Calculated properties

Q: What does r2SCAN+rVV10 give for InSi2Sb [I-42d] (remark: with most of the surface rearranged)?
A: The equilibrium crystal shape (ECS) elongation is 1, the ECS flatness is 1.1, the relative area of the most exposed facet family in the Wulff construction is 36 %, the ⟨γ⟩_Wulff is 0.809 J m⁻², the energy of formation of a 5 nm nanocrystal is 0.386 eV atom⁻¹ and the particle sphericity from the Wulff construction is 0.97.

Q: What does r2SCAN give for TaMo₃B₂C₂ [Amm2]?
A: The equilibrium crystal shape (ECS) elongation is 1, the ECS flatness is 1.008, the ⟨γ⟩_Wulff is 2.11 J m⁻² and the energy of formation of a 5 nm nanocrystal is -0.266 eV atom⁻¹.

Q: What does r2SCAN+rVV10 give for YTaC₂ [R3̄m]?
A: The equilibrium crystal shape (ECS) elongation is 1.04, the ECS flatness is 1, the relative area of the most exposed facet family in the Wulff construction is 98 %, the ⟨γ⟩_Wulff is 1.59 J m⁻², the energy of formation of a 5 nm nanocrystal is -0.470 eV atom⁻¹ and the particle sphericity from the Wulff construction is 0.81.

Q: What does r2SCAN+rVV10 give for Sr₂PaO₄ [Pbam]?
A: The equilibrium crystal shape (ECS) elongation is 1.13, the ECS flatness is 1.1, the relative area of the most exposed facet family in the Wulff construction is 47 %, the ⟨γ⟩_Wulff is 0.88 J m⁻², the energy of formation of a 5 nm nanocrystal is -3.318 eV atom⁻¹ and the particle sphericity from the Wulff construction is 0.93.

Task: estimate the r2SCAN result for CeCoGe₃ [I4mm].
Answer: equilibrium crystal shape (ECS) elongation 1.14, ECS flatness 1, ⟨γ⟩_Wulff 1.19 J m⁻², energy of formation of a 5 nm nanocrystal -0.379 eV atom⁻¹ and particle sphericity from the Wulff construction 0.97

Task: estimate the r2SCAN result for Cr₂SiB₂ [Cmmm].
Answer: equilibrium crystal shape (ECS) elongation 1.07, ECS flatness 1.09, relative area of the most exposed facet family in the Wulff construction 54 %, ⟨γ⟩_Wulff 2.28 J m⁻², energy of formation of a 5 nm nanocrystal -0.161 eV atom⁻¹ and particle sphericity from the Wulff construction 0.91

Task: estimate the r2SCAN result for Sc₄RhCu₃ [Pmmm].
Answer: equilibrium crystal shape (ECS) elongation 1.01, ECS flatness 1.003, ⟨γ⟩_Wulff 1.45 J m⁻², energy of formation of a 5 nm nanocrystal -0.266 eV atom⁻¹ and particle sphericity from the Wulff construction 0.93

Task: estimate the r2SCAN+rVV10 result for TlBi₃O₄Cl₂ [Amm2].
Answer: equilibrium crystal shape (ECS) elongation 1.01 and relative area of the most exposed facet family in the Wulff construction 26 %

Task: estimate the r2SCAN+rVV10 result for InSn₂Te₃ [P3̄m1].
Answer: equilibrium crystal shape (ECS) elongation 1, ECS flatness 1.02, relative area of the most exposed facet family in the Wulff construction 33 %, ⟨γ⟩_Wulff 0.37 J m⁻², energy of formation of a 5 nm nanocrystal -0.215 eV atom⁻¹ and particle sphericity from the Wulff construction 0.95

Q: What does r2SCAN+rVV10 give for CaMgGeO₄ [Pnma]?
A: The equilibrium crystal shape (ECS) elongation is 1.01, the ECS flatness is 1.24, the relative area of the most exposed facet family in the Wulff construction is 33 %, the ⟨γ⟩_Wulff is 1.34 J m⁻², the energy of formation of a 5 nm nanocrystal is -2.595 eV atom⁻¹ and the particle sphericity from the Wulff construction is 0.928.

Task: estimate the r2SCAN result for ordered Ba₀.₅Sr₀.₅O [R3̄m].
Answer: equilibrium crystal shape (ECS) elongation 1.007, ECS flatness 1, relative area of the most exposed facet family in the Wulff construction 100 %, ⟨γ⟩_Wulff 0.47 J m⁻², energy of formation of a 5 nm nanocrystal -2.760 eV atom⁻¹ and particle sphericity from the Wulff construction 0.81

Q: What does r2SCAN give for LiNi5Si3 [P63/mcm]?
A: The equilibrium crystal shape (ECS) elongation is 1, the ECS flatness is 1.17, the ⟨γ⟩_Wulff is 1.51 J m⁻², the energy of formation of a 5 nm nanocrystal is -0.312 eV atom⁻¹ and the particle sphericity from the Wulff construction is 0.95.

Q: What does r2SCAN+rVV10 give for La₅BiTe₄ [I4/mmm]?
A: The equilibrium crystal shape (ECS) elongation is 1, the ECS flatness is 1.04, the ⟨γ⟩_Wulff is 0.59 J m⁻², the energy of formation of a 5 nm nanocrystal is -1.553 eV atom⁻¹, the particle sphericity from the Wulff construction is 0.81 and the A({001})/A_total from the Wulff construction is 34.1 %.

Task: estimate the r2SCAN result for BaMgO2 [P3121].
Answer: equilibrium crystal shape (ECS) elongation 1, ECS flatness 1, relative area of the most exposed facet family in the Wulff construction 31 %, ⟨γ⟩_Wulff 1.07 J m⁻², energy of formation of a 5 nm nanocrystal -2.671 eV atom⁻¹ and particle sphericity from the Wulff construction 0.97

Task: estimate the r2SCAN+rVV10 result for epsilon-titanium monoxide.
Answer: equilibrium crystal shape (ECS) elongation 1, ECS flatness 1.143, relative area of the most exposed facet family in the Wulff construction 57 %, ⟨γ⟩_Wulff 2.06 J m⁻², energy of formation of a 5 nm nanocrystal -2.701 eV atom⁻¹ and particle sphericity from the Wulff construction 0.93

Q: What does r2SCAN+rVV10 give for Ca₅Ga₂As₆ [Pbam]?
A: The equilibrium crystal shape (ECS) elongation is 1.09, the ECS flatness is 1.101, the relative area of the most exposed facet family in the Wulff construction is 36 %, the ⟨γ⟩_Wulff is 0.94 J m⁻², the energy of formation of a 5 nm nanocrystal is -0.962 eV atom⁻¹ and the particle sphericity from the Wulff construction is 0.93.

Q: What does r2SCAN give for Co₃Ni [P6₃/mmc]?
A: The equilibrium crystal shape (ECS) elongation is 1.001, the ECS flatness is 1, the relative area of the most exposed facet family in the Wulff construction is 41 %, the ⟨γ⟩_Wulff is 2.52 J m⁻², the energy of formation of a 5 nm nanocrystal is 0.190 eV atom⁻¹ and the particle sphericity from the Wulff construction is 0.95.

Q: What does r2SCAN+D4 give for Sb₃AsTe₃ [R3̄m]?
A: The equilibrium crystal shape (ECS) elongation is 1, the ECS flatness is 2.63, the relative area of the most exposed facet family in the Wulff construction is 50 %, the ⟨γ⟩_Wulff is 0.25 J m⁻², the energy of formation of a 5 nm nanocrystal is 0.004 eV atom⁻¹ and the particle sphericity from the Wulff construction is 0.79.

Task: estimate the r2SCAN result for Ca₂IrO₄ [P6̄2m].
Answer: equilibrium crystal shape (ECS) elongation 1.35, ECS flatness 1, relative area of the most exposed facet family in the Wulff construction 55 %, ⟨γ⟩_Wulff 1.18 J m⁻², energy of formation of a 5 nm nanocrystal -2.131 eV atom⁻¹ and particle sphericity from the Wulff construction 0.93

Q: What does r2SCAN give for Sc₅O [C2/c]?
A: The equilibrium crystal shape (ECS) elongation is 1.03, the ECS flatness is 1.036, the relative area of the most exposed facet family in the Wulff construction is 17 %, the ⟨γ⟩_Wulff is 1.25 J m⁻², the energy of formation of a 5 nm nanocrystal is -0.781 eV atom⁻¹ and the particle sphericity from the Wulff construction is 0.96.

Q: What does r2SCAN+rVV10 give for Sc₆RuBi₂ [P6̄2m]?
A: The equilibrium crystal shape (ECS) elongation is 1.25, the ECS flatness is 1, the relative area of the most exposed facet family in the Wulff construction is 34 %, the ⟨γ⟩_Wulff is 1.21 J m⁻², the energy of formation of a 5 nm nanocrystal is -0.396 eV atom⁻¹ and the particle sphericity from the Wulff construction is 0.96.

Task: estimate the r2SCAN result for Zr3CSb [Cmcm].
Answer: equilibrium crystal shape (ECS) elongation 1.18, ECS flatness 1.176, relative area of the most exposed facet family in the Wulff construction 38 %, ⟨γ⟩_Wulff 1.62 J m⁻², energy of formation of a 5 nm nanocrystal -0.653 eV atom⁻¹ and particle sphericity from the Wulff construction 0.92

Q: What does r2SCAN give for Sm2Cu5Al5 [Pmmm]?
A: The equilibrium crystal shape (ECS) elongation is 1.15, the ECS flatness is 1.024, the ⟨γ⟩_Wulff is 1.57 J m⁻², the energy of formation of a 5 nm nanocrystal is -0.283 eV atom⁻¹ and the particle sphericity from the Wulff construction is 0.96.

Task: estimate the r2SCAN result for Nb₅Mo₄ [I4/mmm].
Answer: equilibrium crystal shape (ECS) elongation 1.01, ECS flatness 1, ⟨γ⟩_Wulff 2.74 J m⁻², energy of formation of a 5 nm nanocrystal 0.250 eV atom⁻¹ and particle sphericity from the Wulff construction 0.96